Calculated properties

Calculations on oxygen vacancy in low-density amorphous InGaZnO<sub>4</sub> (5.53 g/cm³) (mean over O sites bonded to 1 Ga + 2 Zn) with r2SCAN (remark: a learned potential made the glass; not checked against measurements) yield a relative site energy versus the average O site (q = +2) of -0.12 eV.